DFT results

| compound | symmetry | system | method | remark | result |
|---|---|---|---|---|---|
| corundum aluminum oxide | - | germanium diffusing interstitially, q=0 | hybrid DFT (HSE06) | this method missed its lab check | energy barrier for diffusion within the (0 0 1) plane 1.92 eV |
| ZnMgSe2 | No. 156 | Zn_{Se} center, Wyckoff site 1a, x = 0, y = 0, z = 0.62 | hybrid DFT (HSE06) | further charges may be stable | double donor level (2+/+) above Ev 1.65 eV; double donor level (2+/+) below Ec 1.13 eV; donor level (+/0) above Ev 1.99 eV; donor level (+/0) below Ec 0.79 eV; acceptor level (0/-) above Ev 2.57 eV; acceptor level (0/-) below Ec 0.21 eV |
| CaAl2SiO6 | Cc | La on Ca's site | r2SCAN with HSE06 band edges | - | no. of unpaired electrons for defect charge +1 0.00; no. of unpaired electrons for defect charge 0 1; no. of unpaired electrons for defect charge -1 0.00 |
| GdAlO3 perovskite | Pnma | (010) surface, ending in half a plane of GdO over O, from the bulk band edges | DFT (r2SCAN) | - | E_vac − E_VBM 4.43 eV |